Computed values

| compound | case | theory | remark | E_B − ⟨E_B⟩ for Hf 4f (average taken inside the amorphous HfO2) [eV] | initial-state Hf 4f CLS (vs. a-HfO2 interior average) [eV] | final-state (relaxation) component of the Hf 4f chemical shift referenced to the mean peak position inside the amorphous HfO2 [eV] |
|---|---|---|---|---|---|---|
| non-crystalline HfO2 layer over a non-crystalline SiO2 underlayer | Hf atom (bonded to 6 O at 1.97 to 2.63 Å; 5.0 Å into the amorphous HfO2 from the interface) in a stack | PBEsol ΔSCF on HSE06 geometries | atoms' shifts narrowly missed their lab check; one small model of the interface; the frozen core made Hf's shifts 21% too large in test molecules | -0.27 | -0.34 | 0.07 |